DFT results

We ran DFT (r2SCAN) on Y2Zn5Ga3 (Ibam) and found that its unscreened Drude plasma frequency ħω_p is 5.09 eV, its lowest bare plasma energy over all polarisations is 4.86 eV, its first (lowest) plasmon energy is 13.69 eV, its plasmonic quality factor −ε1/ε2 at 633 nm is 0.01, its fraction of incident sunlight absorbed by an opaque specimen is 40 % and its T_vis of a 10 nm film is 23 %.

We ran DFT (r2SCAN) on AuHf4N3 (No. 194) and found that its unscreened Drude plasma frequency ħω_p is 4.03 eV, its lowest bare plasma energy over all polarisations is 2.63 eV, its first (lowest) plasmon energy is 15.25 eV, its plasmonic quality factor −ε1/ε2 at 633 nm is 0.64, its fraction of incident sunlight absorbed by an opaque specimen is 33 % and its T_vis of a 10 nm film is 30 %.

We ran DFT (r2SCAN) on IrPtScZr (No. 216) and found that its unscreened Drude plasma frequency ħω_p is 6.00 eV, its first (lowest) plasmon energy is 10.24 eV, its plasmonic quality factor −ε1/ε2 at 633 nm is 1.1, its fraction of incident sunlight absorbed by an opaque specimen is 37 %, its T_vis of a 10 nm film is 55 % and its mean imaginary part of the interband dielectric function from 800 to 2500 nm is 28.

When Ge6Ho2Pd (No. 38) is calculated with DFT (r2SCAN), the unscreened Drude plasma frequency ħω_p is 4.15 eV, the lowest bare plasma energy over all polarisations is 2.47 eV, the first (lowest) plasmon energy is 15.76 eV, the plasmonic quality factor −ε1/ε2 at 633 nm is 0.12, the fraction of incident sunlight absorbed by an opaque specimen is 38 % and the T_vis of a 10 nm film is 22 %.

When Pd3PtCu4 (P4/mmm) is calculated with DFT (r2SCAN), the unscreened Drude plasma frequency ħω_p is 6.31 eV, the lowest bare plasma energy over all polarisations is 5.72 eV, the plasmonic quality factor −ε1/ε2 at 633 nm is 0.53, the fraction of incident sunlight absorbed by an opaque specimen is 33 %, the T_vis of a 10 nm film is 29 % and the hyperbolic window width is 0.00 eV.

When In2Mg2Ni3 (No. 160) is calculated with DFT (r2SCAN), the unscreened Drude plasma frequency ħω_p is 4.83 eV, the lowest bare plasma energy over all polarisations is 3.86 eV, the first (lowest) plasmon energy is 13.29 eV, the plasmonic quality factor −ε1/ε2 at 633 nm is 0.69, the fraction of incident sunlight absorbed by an opaque specimen is 38 % and the T_vis of a 10 nm film is 42 %.

We ran DFT (r2SCAN) on Co3PtZr2 (No. 166) and found that its unscreened Drude plasma frequency ħω_p is 3.05 eV, its first (lowest) plasmon energy is 15.42 eV, its plasmonic quality factor −ε1/ε2 at 633 nm is 0.11, its fraction of incident sunlight absorbed by an opaque specimen is 38 %, its T_vis of a 10 nm film is 18 % and its hyperbolic window width is 0.00 eV.

When Ge12Pt4Y (No. 204) is calculated with DFT (r2SCAN), the unscreened Drude plasma frequency ħω_p is 3.62 eV, the first (lowest) plasmon energy is 17.36 eV, the fraction of incident sunlight absorbed by an opaque specimen is 39 %, the T_vis of a 10 nm film is 25 % and the mean imaginary part of the interband dielectric function from 800 to 2500 nm is 51.

When HfTa5C4 (C2/m) is calculated with DFT (r2SCAN), the unscreened Drude plasma frequency ħω_p is 3.21 eV, the lowest bare plasma energy over all polarisations is 2.28 eV, the first (lowest) plasmon energy is 22.74 eV, the fraction of incident sunlight absorbed by an opaque specimen is 47 %, the T_vis of a 10 nm film is 24 % and the hyperbolic window width is 0.00 eV.

We ran DFT (r2SCAN) on BaSrGa2Si2 (P-3m1) and found that its unscreened Drude plasma frequency ħω_p is 3.61 eV, its lowest bare plasma energy over all polarisations is 2.52 eV, its first (lowest) plasmon energy is 12.02 eV, its fraction of incident sunlight absorbed by an opaque specimen is 59 %, its T_vis of a 10 nm film is 32 % and its hyperbolic window width is 0.04 eV.

When Cu2HfZr (No. 123) is calculated with DFT (r2SCAN), the unscreened Drude plasma frequency ħω_p is 4.16 eV, the lowest bare plasma energy over all polarisations is 3.30 eV, the first (lowest) plasmon energy is 14.18 eV, the plasmonic quality factor −ε1/ε2 at 633 nm is 0.14, the fraction of incident sunlight absorbed by an opaque specimen is 43 % and the T_vis of a 10 nm film is 31 %.

When BMgPdRh2 (No. 123) is calculated with DFT (r2SCAN), the unscreened Drude plasma frequency ħω_p is 3.71 eV, the first (lowest) plasmon energy is 15.58 eV, the plasmonic quality factor −ε1/ε2 at 633 nm is 0.07, the fraction of incident sunlight absorbed by an opaque specimen is 42 %, the T_vis of a 10 nm film is 19 % and the hyperbolic window width is 0.00 eV.